Relaxed structures from a DFT study of HCOOH adsorbed on Ru(10-15) precovered with 2.2 tmm per nm²

They can include metastable forms and reference structures, such as a clean host or a free molecule. Learned potentials proposed many of the starting structures, and made any amorphous part.

A slab (C13H20O2Ru80), relaxed in rev-vdW-DF2 with the first 40 atoms held:
115
Lattice="12.5651 0 0 -1.1695 10.7792 0 0 0 25" pbc="T T F"
Ru 6.883 0.747 6
Ru 6.591 3.442 6
Ru 6.299 6.136 6
Ru 6.006 8.831 6
Ru 0.308 0.034 6.134
Ru 0.016 2.728 6.134
Ru -0.276 5.423 6.134
Ru -0.569 8.118 6.134
Ru 4.544 1.856 6.803
Ru 4.252 4.551 6.803
Ru 3.96 7.246 6.803
Ru 3.667 9.941 6.803
Ru 10.535 1.143 6.937
Ru 10.242 3.838 6.937
Ru 9.95 6.533 6.937
Ru 9.657 9.227 6.937
Ru 2.498 0.271 7.607
Ru 2.205 2.966 7.607
Ru 1.913 5.661 7.607
Ru 1.621 8.355 7.607
Ru 8.196 2.252 7.741
Ru 7.903 4.947 7.741
Ru 7.611 7.642 7.741
Ru 7.318 10.337 7.741
Ru 0.159 1.381 8.411
Ru -0.134 4.075 8.411
Ru -0.426 6.77 8.411
Ru -0.718 9.465 8.411
Ru 6.149 0.667 8.544
Ru 5.857 3.362 8.544
Ru 5.564 6.057 8.544
Ru 5.272 8.752 8.544
Ru 10.385 2.49 9.214
Ru 10.092 5.185 9.214
Ru 9.8 7.88 9.214
Ru 9.508 10.574 9.214
Ru 3.81 1.777 9.348
Ru 3.518 4.471 9.348
Ru 3.225 7.166 9.348
Ru 2.933 9.861 9.348
Ru 8.357 0.91 10.019
Ru 8.075 3.593 10.028
Ru 7.763 6.287 10.017
Ru 7.46 8.976 10.01
Ru 1.769 0.192 10.125
Ru 1.469 2.891 10.119
Ru 1.171 5.585 10.12
Ru 0.895 8.275 10.121
Ru 5.989 1.998 10.802
Ru 5.702 4.708 10.777
Ru 5.418 7.399 10.769
Ru 5.123 10.094 10.772
Ru 11.677 3.968 10.941
Ru 11.388 6.682 10.899
Ru 11.102 9.405 10.927
Ru 11.962 1.294 10.951
Ru 3.932 0.432 11.644
Ru 3.618 3.127 11.625
Ru 3.333 5.825 11.612
Ru 3.067 8.508 11.638
Ru 9.36 5.107 11.733
Ru 9.048 7.795 11.732
Ru 8.77 10.451 11.683
Ru 9.585 2.387 11.869
Ru 1.56 1.548 12.335
Ru 1.298 4.21 12.326
Ru 0.701 9.649 12.322
Ru 0.98 6.939 12.387
Ru 7.599 0.795 12.477
Ru 7.216 3.515 12.457
Ru 6.999 6.206 12.519
Ru 6.648 8.922 12.457
Ru 11.951 2.682 13.148
Ru 11.544 5.354 13.122
Ru 11.223 8.06 13.097
Ru 11.014 10.751 13.113
Ru 4.954 4.622 13.246
Ru 4.694 7.335 13.247
Ru 5.301 1.949 13.297
Ru 4.363 9.986 13.256
C 9.107 1.839 13.977
H 8.376 0.983 14.245
H 8.696 2.741 14.467
C 1.404 7.074 14.538
C 10.412 1.486 14.601
C 7.549 6.276 14.63
H 1.876 8.041 14.749
H 8.878 10.13 14.701
C 10.842 0.107 14.755
H 2.046 6.221 14.792
H 8.026 7.241 14.839
H 3.471 1.005 14.945
H 8.207 5.427 14.852
C 0.021 6.948 14.972
C 6.173 6.141 15.072
C 5.435 0.997 15.171
C 11.17 2.566 15.151
C -0.535 5.63 15.186
C -0.797 8.127 15.161
O 4.268 10.447 15.214
O 4.153 1.642 15.268
C 5.615 4.816 15.261
C 5.362 7.322 15.271
H 10.625 3.479 15.399
H -0.255 9.045 15.413
H 6.341 4.038 15.53
H 0.182 4.857 15.483
H 5.894 8.247 15.52
H 10.359 10.725 15.604
H 10.848 7.985 15.744
H 11.992 2.318 15.832
H 11.093 5.606 15.759
H 6.122 1.508 15.87
H 4.689 4.758 15.853
H 4.441 7.184 15.858

A slab (C13H20O2Ru80), relaxed in rev-vdW-DF2 with the first 40 atoms held:
115
Lattice="12.5651 0 0 -1.1695 10.7792 0 0 0 25" pbc="T T F"
Ru 6.883 0.747 6
Ru 6.591 3.442 6
Ru 6.299 6.136 6
Ru 6.006 8.831 6
Ru 0.308 0.034 6.134
Ru 0.016 2.728 6.134
Ru -0.276 5.423 6.134
Ru -0.569 8.118 6.134
Ru 4.544 1.856 6.803
Ru 4.252 4.551 6.803
Ru 3.96 7.246 6.803
Ru 3.667 9.941 6.803
Ru 10.535 1.143 6.937
Ru 10.242 3.838 6.937
Ru 9.95 6.533 6.937
Ru 9.657 9.227 6.937
Ru 2.498 0.271 7.607
Ru 2.205 2.966 7.607
Ru 1.913 5.661 7.607
Ru 1.621 8.355 7.607
Ru 8.196 2.252 7.741
Ru 7.903 4.947 7.741
Ru 7.611 7.642 7.741
Ru 7.318 10.337 7.741
Ru 0.159 1.381 8.411
Ru -0.134 4.075 8.411
Ru -0.426 6.77 8.411
Ru -0.718 9.465 8.411
Ru 6.149 0.667 8.544
Ru 5.857 3.362 8.544
Ru 5.564 6.057 8.544
Ru 5.272 8.752 8.544
Ru 10.385 2.49 9.214
Ru 10.092 5.185 9.214
Ru 9.8 7.88 9.214
Ru 9.508 10.574 9.214
Ru 3.81 1.777 9.348
Ru 3.518 4.471 9.348
Ru 3.225 7.166 9.348
Ru 2.933 9.861 9.348
Ru 8.349 0.898 10.011
Ru 8.033 3.602 10.007
Ru 7.769 6.305 10.019
Ru 7.496 8.973 10.028
Ru 1.761 0.188 10.129
Ru 1.471 2.887 10.115
Ru 1.174 5.586 10.122
Ru 0.885 8.272 10.116
Ru 5.992 2.022 10.766
Ru 5.699 4.711 10.795
Ru 5.412 7.402 10.794
Ru 5.125 10.086 10.796
Ru 11.989 1.304 10.947
Ru 11.69 4.008 10.935
Ru 11.391 6.686 10.924
Ru 11.103 9.373 10.929
Ru 3.931 0.406 11.602
Ru 3.623 3.15 11.618
Ru 3.347 5.809 11.614
Ru 3.054 8.525 11.62
Ru 9.66 2.421 11.668
Ru 9.36 5.071 11.673
Ru 8.752 10.497 11.733
Ru 9.023 7.779 11.882
Ru 1.252 4.193 12.334
Ru 1.609 1.561 12.353
Ru 1.009 6.952 12.397
Ru 0.725 9.618 12.351
Ru 7.564 0.839 12.466
Ru 7.272 3.443 12.493
Ru 7 6.191 12.487
Ru 6.668 8.941 12.46
Ru 11.895 2.659 13.114
Ru 11.574 5.356 13.11
Ru 11.326 8.071 13.142
Ru 12.145 0.015 13.154
Ru 5.222 1.927 13.259
Ru 4.986 4.635 13.282
Ru 4.639 7.32 13.33
Ru 4.42 10 13.275
H 1.381 0.141 13.658
C 8.563 7.233 13.978
H 7.812 6.39 14.239
H 8.342 1.327 14.436
C 7.742 2.277 14.407
C 1.641 7.038 14.508
H 8.161 8.141 14.465
C 9.866 6.862 14.611
H 9.468 4.735 14.707
C 11.316 0.831 14.835
H 8.395 3.053 14.834
C 10.273 5.475 14.771
C 3.08 7.16 14.809
H 3.43 5.039 14.932
H 1.237 6.103 14.929
H 1.093 7.893 14.931
C 6.404 2.107 15.011
C 3.957 6.013 14.994
C 3.73 8.444 15.014
H 3.029 9.303 14.978
O 11.386 2.088 15.071
C 5.818 0.789 15.157
C 5.531 3.251 15.166
C 10.644 7.93 15.166
H 6.063 4.215 15.282
H 5.377 10.747 15.282
H 10.127 8.848 15.449
H 10.958 5.287 15.616
O 10.596 0.13 15.743
H 4.938 0.703 15.803
H 4.668 3.14 15.83
H 4.677 6.067 15.82
H 11.481 7.649 15.818
H 4.465 8.515 15.825
H 10.283 0.771 16.423

A slab (C13H20O2Ru80), relaxed in rev-vdW-DF2 with the first 40 atoms held:
115
Lattice="12.5651 0 0 -1.1695 10.7792 0 0 0 25" pbc="T T F"
Ru 6.883 0.747 6
Ru 6.591 3.442 6
Ru 6.299 6.136 6
Ru 6.006 8.831 6
Ru 0.308 0.034 6.134
Ru 0.016 2.728 6.134
Ru -0.276 5.423 6.134
Ru -0.569 8.118 6.134
Ru 4.544 1.856 6.803
Ru 4.252 4.551 6.803
Ru 3.96 7.246 6.803
Ru 3.667 9.941 6.803
Ru 10.535 1.143 6.937
Ru 10.242 3.838 6.937
Ru 9.95 6.533 6.937
Ru 9.657 9.227 6.937
Ru 2.498 0.271 7.607
Ru 2.205 2.966 7.607
Ru 1.913 5.661 7.607
Ru 1.621 8.355 7.607
Ru 8.196 2.252 7.741
Ru 7.903 4.947 7.741
Ru 7.611 7.642 7.741
Ru 7.318 10.337 7.741
Ru 0.159 1.381 8.411
Ru -0.134 4.075 8.411
Ru -0.426 6.77 8.411
Ru -0.718 9.465 8.411
Ru 6.149 0.667 8.544
Ru 5.857 3.362 8.544
Ru 5.564 6.057 8.544
Ru 5.272 8.752 8.544
Ru 10.385 2.49 9.214
Ru 10.092 5.185 9.214
Ru 9.8 7.88 9.214
Ru 9.508 10.574 9.214
Ru 3.81 1.777 9.348
Ru 3.518 4.471 9.348
Ru 3.225 7.166 9.348
Ru 2.933 9.861 9.348
Ru 8.357 0.91 10.019
Ru 8.075 3.593 10.028
Ru 7.763 6.287 10.017
Ru 7.46 8.975 10.01
Ru 1.769 0.192 10.125
Ru 1.469 2.892 10.119
Ru 1.171 5.585 10.12
Ru 0.894 8.275 10.122
Ru 5.989 1.998 10.803
Ru 5.702 4.708 10.777
Ru 5.417 7.399 10.769
Ru 5.123 10.094 10.771
Ru 11.677 3.968 10.94
Ru 11.387 6.682 10.899
Ru 11.102 9.405 10.927
Ru 11.962 1.294 10.951
Ru 3.933 0.432 11.643
Ru 3.617 3.126 11.625
Ru 3.332 5.825 11.612
Ru 3.067 8.508 11.638
Ru 9.359 5.107 11.733
Ru 9.048 7.794 11.732
Ru 8.769 10.451 11.683
Ru 9.585 2.386 11.869
Ru 1.559 1.548 12.335
Ru 1.296 4.211 12.326
Ru 0.7 9.65 12.322
Ru 0.979 6.939 12.388
Ru 7.599 0.795 12.478
Ru 7.215 3.514 12.457
Ru 6.997 6.207 12.52
Ru 6.645 8.922 12.458
Ru 11.951 2.682 13.148
Ru 11.54 5.354 13.122
Ru 11.222 8.061 13.096
Ru 11.014 10.751 13.113
Ru 4.953 4.62 13.244
Ru 4.691 7.333 13.248
Ru 5.299 1.949 13.298
Ru 4.363 9.985 13.258
C 9.104 1.841 13.979
H 8.37 0.99 14.25
H 8.696 2.745 14.467
C 1.396 7.065 14.54
C 10.409 1.486 14.601
C 7.54 6.279 14.633
H 8.873 10.131 14.696
C 10.839 0.107 14.752
H 2.03 6.206 14.795
H 8.011 7.246 14.845
H 1.876 8.028 14.754
H 3.455 1.008 14.937
H 8.202 5.433 14.855
C 0.011 6.949 14.973
C 11.169 2.565 15.15
C 6.163 6.134 15.074
C 5.419 0.992 15.172
C -0.553 5.634 15.188
C -0.798 8.133 15.16
O 4.249 10.442 15.215
O 4.139 1.64 15.266
C 5.615 4.805 15.26
C 5.345 7.309 15.276
H 10.624 3.477 15.4
H -0.25 9.048 15.41
H 6.348 4.032 15.526
H 0.157 4.859 15.492
H 5.868 8.236 15.533
H 10.355 10.722 15.601
H 10.845 7.999 15.744
H 11.991 2.315 15.831
H 11.071 5.617 15.755
H 6.106 1.5 15.873
H 4.691 4.738 15.853
H 4.421 7.161 15.855

A slab (C13H20O2Ru80), relaxed in rev-vdW-DF2 with the first 40 atoms held:
115
Lattice="12.5651 0 0 -1.1695 10.7792 0 0 0 25" pbc="T T F"
Ru 6.883 0.747 6
Ru 6.591 3.442 6
Ru 6.299 6.136 6
Ru 6.006 8.831 6
Ru 0.308 0.034 6.134
Ru 0.016 2.728 6.134
Ru -0.276 5.423 6.134
Ru -0.569 8.118 6.134
Ru 4.544 1.856 6.803
Ru 4.252 4.551 6.803
Ru 3.96 7.246 6.803
Ru 3.667 9.941 6.803
Ru 10.535 1.143 6.937
Ru 10.242 3.838 6.937
Ru 9.95 6.533 6.937
Ru 9.657 9.227 6.937
Ru 2.498 0.271 7.607
Ru 2.205 2.966 7.607
Ru 1.913 5.661 7.607
Ru 1.621 8.355 7.607
Ru 8.196 2.252 7.741
Ru 7.903 4.947 7.741
Ru 7.611 7.642 7.741
Ru 7.318 10.337 7.741
Ru 0.159 1.381 8.411
Ru -0.134 4.075 8.411
Ru -0.426 6.77 8.411
Ru -0.718 9.465 8.411
Ru 6.149 0.667 8.544
Ru 5.857 3.362 8.544
Ru 5.564 6.057 8.544
Ru 5.272 8.752 8.544
Ru 10.385 2.49 9.214
Ru 10.092 5.185 9.214
Ru 9.8 7.88 9.214
Ru 9.508 10.574 9.214
Ru 3.81 1.777 9.348
Ru 3.518 4.471 9.348
Ru 3.225 7.166 9.348
Ru 2.933 9.861 9.348
Ru 8.349 0.904 10.016
Ru 8.059 3.597 10.03
Ru 7.762 6.296 10.016
Ru 7.466 8.992 10.018
Ru 1.768 0.193 10.115
Ru 1.484 2.89 10.132
Ru 1.175 5.579 10.12
Ru 0.893 8.275 10.119
Ru 6.005 2.019 10.748
Ru 5.704 4.706 10.778
Ru 5.411 7.403 10.77
Ru 5.118 10.096 10.771
Ru 11.978 1.308 10.935
Ru 11.395 6.684 10.939
Ru 11.09 9.383 10.94
Ru 11.688 3.992 10.96
Ru 3.929 0.423 11.633
Ru 3.639 3.123 11.642
Ru 3.046 8.509 11.623
Ru 9.626 2.393 11.746
Ru 9.321 5.107 11.722
Ru 3.333 5.809 11.652
Ru 9.064 7.801 11.703
Ru 8.76 10.499 11.722
Ru 1.581 1.539 12.329
Ru 1.303 4.207 12.335
Ru 1.016 6.956 12.319
Ru 0.693 9.605 12.329
Ru 7.535 0.852 12.453
Ru 7.265 3.498 12.482
Ru 6.947 6.192 12.455
Ru 6.706 8.886 12.509
Ru 11.891 2.622 13.124
Ru 11.361 8.069 13.122
Ru 11.028 10.738 13.078
Ru 5.226 1.896 13.25
Ru 11.586 5.372 13.167
Ru 4.412 10.05 13.24
Ru 5.022 4.618 13.32
Ru 4.662 7.324 13.255
H 9.492 1.695 14.215
C 7.307 8.798 14.602
H 9.123 5.872 14.66
C 10.117 5.45 14.823
H 7.821 7.853 14.817
H 7.927 9.676 14.813
H 7.36 3.7 14.98
C 6.47 4.352 15.023
C 5.928 8.864 15.041
O 9.438 1.619 15.243
O 11.589 2.359 15.235
H 10.119 4.442 15.239
C -0.092 5.689 15.171
C 11.191 6.34 15.177
C 11.024 7.793 15.201
C 5.279 10.14 15.19
H 7.129 0.206 15.324
C 5.189 2.232 15.34
C 5.221 3.694 15.328
C 4.033 4.494 15.295
H 0.808 6.301 15.289
C 5.189 7.648 15.295
H 3.073 3.972 15.35
H 6.691 5.341 15.424
H 10.013 8.13 15.467
H -0.02 4.679 15.583
H 4.237 1.801 15.687
H 4.038 5.497 15.717
H 5.781 6.826 15.704
H -0.76 8.336 15.749
H 6.052 1.781 15.838
C 10.561 1.973 15.812
H 4.237 7.79 15.829
H 4.406 10.165 15.858
H 10.534 1.897 16.91

A slab (C13H20O2Ru80), relaxed in rev-vdW-DF2 with the first 40 atoms held:
115
Lattice="12.5651 0 0 -1.1695 10.7792 0 0 0 25" pbc="T T F"
Ru 6.883 0.747 6
Ru 6.591 3.442 6
Ru 6.299 6.136 6
Ru 6.006 8.831 6
Ru 0.308 0.034 6.134
Ru 0.016 2.728 6.134
Ru -0.276 5.423 6.134
Ru -0.569 8.118 6.134
Ru 4.544 1.856 6.803
Ru 4.252 4.551 6.803
Ru 3.96 7.246 6.803
Ru 3.667 9.941 6.803
Ru 10.535 1.143 6.937
Ru 10.242 3.838 6.937
Ru 9.95 6.533 6.937
Ru 9.657 9.227 6.937
Ru 2.498 0.271 7.607
Ru 2.205 2.966 7.607
Ru 1.913 5.661 7.607
Ru 1.621 8.355 7.607
Ru 8.196 2.252 7.741
Ru 7.903 4.947 7.741
Ru 7.611 7.642 7.741
Ru 7.318 10.337 7.741
Ru 0.159 1.381 8.411
Ru -0.134 4.075 8.411
Ru -0.426 6.77 8.411
Ru -0.718 9.465 8.411
Ru 6.149 0.667 8.544
Ru 5.857 3.362 8.544
Ru 5.564 6.057 8.544
Ru 5.272 8.752 8.544
Ru 10.385 2.49 9.214
Ru 10.092 5.185 9.214
Ru 9.8 7.88 9.214
Ru 9.508 10.574 9.214
Ru 3.81 1.777 9.348
Ru 3.518 4.471 9.348
Ru 3.225 7.166 9.348
Ru 2.933 9.861 9.348
Ru 8.378 0.893 10.038
Ru 8.053 3.598 10.016
Ru 7.75 6.287 10.022
Ru 7.481 8.994 10.022
Ru 1.777 0.197 10.13
Ru 1.456 2.887 10.109
Ru 1.185 5.58 10.119
Ru 0.888 8.279 10.115
Ru 5.998 1.999 10.81
Ru 5.71 4.705 10.762
Ru 5.416 7.395 10.786
Ru 5.131 10.101 10.767
Ru 11.682 3.993 10.939
Ru 11.392 6.7 10.942
Ru 11.095 9.384 10.94
Ru 11.966 1.296 10.972
Ru 3.944 0.431 11.649
Ru 3.622 3.118 11.617
Ru 3.339 5.822 11.605
Ru 3.061 8.508 11.632
Ru 9.61 2.418 11.735
Ru 9.353 5.108 11.701
Ru 9.076 7.769 11.672
Ru 8.728 10.453 11.873
Ru 1.609 1.519 12.327
Ru 1.303 4.263 12.318
Ru 0.991 6.908 12.329
Ru 0.701 9.652 12.34
Ru 7.55 0.838 12.46
Ru 7.232 3.488 12.468
Ru 6.945 6.176 12.543
Ru 6.673 8.905 12.476
Ru 11.659 5.383 13.121
Ru 11.367 8.065 13.102
Ru 11.879 2.701 13.174
Ru 4.925 4.592 13.241
Ru 11.093 10.756 13.152
Ru 5.31 1.95 13.314
Ru 4.637 7.318 13.252
Ru 4.358 9.999 13.259
C 8.392 9.938 14.013
H 7.622 9.125 14.247
H 9.173 0.073 14.494
H 9.385 3.454 14.558
C 9.695 9.543 14.638
C 7.287 6.145 14.704
H 9.376 7.388 14.682
C 10.324 2.929 14.757
C 10.128 8.167 14.78
H 3.497 0.946 14.969
H 7.922 5.287 14.962
H 7.732 7.096 15.003
C 5.9 6.033 15.132
C 5.455 0.964 15.186
H 10.178 1.933 15.172
C 0.144 3.048 15.195
C 11.447 3.731 15.165
C 11.334 5.185 15.196
O 4.301 10.416 15.225
C 10.521 10.564 15.216
O 4.168 1.594 15.296
H 1.048 3.649 15.334
C 5.333 4.723 15.327
C 5.136 7.246 15.313
H 10.334 5.55 15.459
H 11.211 0.679 15.604
H 0.202 2.045 15.617
H 6.036 3.943 15.641
H 10.822 7.996 15.618
H 5.695 8.14 15.611
H -0.432 5.708 15.737
H 4.36 4.67 15.835
H 4.171 7.147 15.831
H 11.364 10.216 15.824
H 6.146 1.482 15.873

A slab (C12H18Ru80), relaxed in rev-vdW-DF2 with the first 40 atoms held:
110
Lattice="12.5651 0 0 -1.1695 10.7792 0 0 0 25" pbc="T T F"
Ru 6.883 0.747 6
Ru 6.591 3.442 6
Ru 6.299 6.136 6
Ru 6.006 8.831 6
Ru 0.308 0.034 6.134
Ru 0.016 2.728 6.134
Ru -0.276 5.423 6.134
Ru -0.569 8.118 6.134
Ru 4.544 1.856 6.803
Ru 4.252 4.551 6.803
Ru 3.96 7.246 6.803
Ru 3.667 9.941 6.803
Ru 10.535 1.143 6.937
Ru 10.242 3.838 6.937
Ru 9.95 6.533 6.937
Ru 9.657 9.227 6.937
Ru 2.498 0.271 7.607
Ru 2.205 2.966 7.607
Ru 1.913 5.661 7.607
Ru 1.621 8.355 7.607
Ru 8.196 2.252 7.741
Ru 7.903 4.947 7.741
Ru 7.611 7.642 7.741
Ru 7.318 10.337 7.741
Ru 0.159 1.381 8.411
Ru -0.134 4.075 8.411
Ru -0.426 6.77 8.411
Ru -0.718 9.465 8.411
Ru 6.149 0.667 8.544
Ru 5.857 3.362 8.544
Ru 5.564 6.057 8.544
Ru 5.272 8.752 8.544
Ru 10.385 2.49 9.214
Ru 10.092 5.185 9.214
Ru 9.8 7.88 9.214
Ru 9.508 10.574 9.214
Ru 3.81 1.777 9.348
Ru 3.518 4.471 9.348
Ru 3.225 7.166 9.348
Ru 2.933 9.861 9.348
Ru 8.351 0.912 10.01
Ru 8.076 3.593 10.026
Ru 7.761 6.29 10.017
Ru 7.461 8.98 10.002
Ru 1.764 0.195 10.12
Ru 1.474 2.89 10.121
Ru 1.173 5.586 10.12
Ru 0.892 8.276 10.118
Ru 6 2.009 10.789
Ru 5.704 4.714 10.783
Ru 5.416 7.4 10.775
Ru 5.116 10.098 10.793
Ru 11.964 1.295 10.95
Ru 11.677 3.966 10.94
Ru 11.387 6.682 10.897
Ru 11.097 9.406 10.928
Ru 3.921 0.422 11.645
Ru 3.625 3.127 11.643
Ru 3.34 5.823 11.615
Ru 3.056 8.507 11.639
Ru 9.359 5.109 11.731
Ru 9.047 7.797 11.733
Ru 8.77 10.457 11.68
Ru 9.596 2.391 11.857
Ru 1.564 1.549 12.341
Ru 1.303 4.209 12.324
Ru 0.702 9.648 12.315
Ru 0.979 6.939 12.382
Ru 7.575 0.807 12.497
Ru 7.226 3.518 12.453
Ru 6.999 6.213 12.523
Ru 6.664 8.921 12.453
Ru 11.95 2.685 13.148
Ru 11.542 5.355 13.122
Ru 11.221 8.062 13.096
Ru 11.012 10.751 13.111
Ru 5.284 1.922 13.218
Ru 4.421 10.033 13.218
Ru 4.948 4.598 13.259
Ru 4.685 7.365 13.26
C 9.105 1.859 13.973
H 8.36 1.024 14.259
H 8.712 2.774 14.452
C 1.398 7.053 14.533
C 10.408 1.496 14.595
C 7.536 6.253 14.636
C 10.83 0.113 14.742
H 1.886 8.013 14.744
H 8.861 10.142 14.68
H 2.027 6.19 14.787
H 8.195 5.402 14.851
H 8.012 7.216 14.854
C 0.013 6.95 14.97
C 6.16 6.112 15.077
C 11.174 2.566 15.152
C -0.561 5.641 15.19
C -0.785 8.142 15.156
C 5.601 4.79 15.28
C 5.35 7.296 15.286
H 10.638 3.481 15.409
H -0.229 9.055 15.396
H 0.144 4.86 15.498
H 6.324 4.011 15.555
H 5.9 8.203 15.561
H 10.343 10.722 15.593
H 10.861 8.018 15.745
H 11.996 2.306 15.829
H 11.062 5.632 15.755
H 4.68 4.748 15.881
H 4.434 7.147 15.878
